First-principles data

NaSr2O6Cl (space group Fm-3m) was studied in MACE-MPA-0 (machine-learned potential), where its ΔEf equals -1.2 eV per atom.
Within DFT (PBEsol), C (space group Fd-3m) (+3.6% shear strain between [110] and [001]) is found to have an E_strained − E_unstrained of 13.11 meV/atom and a shear stress of 20.75 GPa.
Within WC, Sn2GeSi5 (space group Cmm2) is found to have a calculated Eg^dir of 0.157 eV.
Fe3CoPt8 (space group P2/m) was studied in DFT (PBEsol) (remark: not the ground state), where its density of electronic states g(E) within roughly 0.4 eV on either side of the Fermi level equals 0.937 states/eV per atom, its DOS spin polarization near EF equals -31.60 % and its largest local spin magnetic moment μ_spin equals 3.133 μ_B.